Calculated properties

With RPBE//rev-vdW-DF2, we obtain for the elementary step Ir(acac)3* → Ir(CH₃C(O)CC(CH₃)O)(acac)2* + H* on Ir(111) with 3.1 C₂H₅ nm⁻² preadsorbed (1.61 nm² cell, acac: acetylacetonate) (remark: the barrier may be too high, as the path starts above the reactants' lowest state) an energy of the transition state less that on the clean surface, both relative to the gas of 2.37 eV.
Calculations on Si2H6 adsorbed on Si-terminated PtSi(011) (axes b < a < c) precovered with 15.8 Si per nm² (1.58 nm² cell) with r²SCAN+rVV10//rev-vdW-DF2 (remark: the same calculation in rev-vdW-DF2 missed its lab check on clean surfaces; the search may have missed a lower arrangement of the layer) yield an adsorption energy (negative if bound) of -0.41 eV and a change in adsorption energy from the clean surface (positive if weaker) of -0.04 eV.
Calculations on Si-Ge bond breaking by NH₂O⁻(aq) in SiGe modeled as a Si(OH)₃-GeH₃ cluster (3 further explicit waters, etchant at 1 mol/L, associative path) with ωB97M-V/C-PCM//B3LYP-D4 (remark: this method missed its lab check; ωB97M-V's barriers for Ge and SiGe are far above those from measured etch rates) yield a Gibbs energy barrier at 25 °C (largest rise from the reactants or any minimum reached first) of 45.9 kJ/mol and a log10 of the Eyring rate per bond in s⁻¹ (25 °C, 1 mol/L of etchant) of 4.7.
With HSE06 on r²SCAN geometries, we obtain for Mn_Ga at the perfect basal screw dislocation in gallium nitride (space group P6₃mc) (Burgers vector 1/3⟨11-20⟩, line along ⟨11-20⟩, core structure: shuffle set, in the middle of a six-membered ring, one defect per 12.7 Å of line) (remark: not checked against measurements) a transition level above the bulk valence band (0/-1, in the bulk) of 1.62 eV.
With r2SCAN, we obtain for an O atom (bonded to 1 In, 1 Ga and 1 Zn; 2.46 Å from the defect) at interstitial H (charge +1; as a hydroxyl; nearest metals Zn at 2.4 Å, In at 2.7 Å, In at 2.7 Å, In at 2.8 Å and Zn at 2.9 Å) in amorphous oxide with a metal composition of In:Ga:Zn = 2:1:2 (remark: not checked against measurements; a learned potential made the glass; without the cell's charged background, about 0.2 eV higher per unit of positive charge; with the core hole its sign may differ) an initial-state O 1s binding-energy shift (relative to its element's mean in the defect-free film) of -0.37 eV and an initial-state O 1s binding-energy shift (relative to the same atom without the defect) of -0.17 eV.
Calculations on an O atom (neighbours Ga at 1.83 Å (which has 4 O), Zn at 1.90 Å (4 O), Zn at 2.08 Å (4 O); 2.6 Å from the defect) at an O vacancy with one H 2.5 Å away (charge -1; as H on metal; the missing O was bonded to 1 Ga and 2 Zn; the metals nearest to the vacant site are Zn at 1.3 Å, Ga at 1.7 Å, Ga at 2.8 Å, Zn at 2.9 Å and Zn at 3.4 Å) in amorphous In-Ga-Zn oxide (In:Ga:Zn = 1:3:6) with r2SCAN (remark: not checked against measurements; a learned potential made the glass; metals trap two of the electrons, and in HSE06 such forms are almost never as stable as charge +1; without the cell's charged background, about 0.2 eV higher per unit of positive charge; with the core hole its sign may differ) yield an initial-state O 1s binding-energy shift (relative to its element's mean in the defect-free film) of -0.46 eV and an initial-state O 1s binding-energy shift (relative to the same atom without the defect) of -0.91 eV.
Calculations on CH₃C(O)OOH + SiF₂(OH)(CH₂SiH₃) → CH₃COOH + SiF₂(OH)(OCH₂SiH₃) (in water) (undissociated molecules at 1 mol/L in pure water, no explicit solvent) with r²SCAN-D4/SMD//B3LYP-D4 (remark: checked against only a few measurements) yield a Gibbs energy of reaction at 25 °C of -286.9 kJ/mol.
With r²SCAN-D4//ωB97X-D3(BJ), we obtain for the gas-phase abstraction W((CH3)3CN)2(N(CH3)2)2 + H → W((CH3)3CN)2(CH3NCH2)(N(CH3)2) + H2 (remark: the same calculation in ωB97M-V missed its lab check on activation energies) an activation enthalpy at 298 K (from separated reactants, doublet path) of -18.9 kJ/mol.
Calculations on the 4H polytype of SiC (P6₃mc) with vanadium substituted for 2.78% of its silicon atoms (1.3×10²¹ dopants per cm³) (periodic array of neutral dopants, site beside 4 C (quasi-cubic), at the undoped r2SCAN lattice, site symmetry m, no spin-orbit coupling) with r2SCAN (remark: not checked against measurements; another form is close in energy, and other methods may prefer it; other states lie between the host-like edges) yield a calculated change in the band gap on doping (between the host-like band edges) of 0.054 eV.
Calculations on the reaction RuH2(PF3)4* + H* → RuH(PF3)4* + H2* on Al/Ru-terminated RuAl(110) with rev-vdW-DF2 (remark: this method puts whole depositions too far uphill; a pose with a barely broken bond is lower) yield a reaction energy (each species adsorbed separately) of -1.53 eV.
With binary-encounter-Bethe (BEB) theory on G0W0 levels//ωB97X-D3(BJ), we obtain for gaseous TiH(NHMe)3 (name: hydridotris(methylamido)titanium) (remark: not checked against measurements) a total electron-impact ionization cross section at 70 eV of 22.2 Å², a total electron-impact ionization cross section at 100 eV of 21.6 Å², a total electron-impact ionization cross section at 200 eV of 17.2 Å², a total electron-impact ionization cross section at 500 eV of 10.1 Å² and a total electron-impact ionization cross section at 1000 eV of 6.15 Å².
Calculations on Cl substituting for an outer S atom in free-standing monolayer TiS₃ with HSE06 (remark: such sites, shapes and spins missed their lab check) yield a net spin moment (charge -1) of 0.0 μB, a distance from the Cl atom to its nearest neighbour, Ti (charge -1) of 2.50 Å and a Bader charge of the Cl atom (charge -1) of -0.59 e.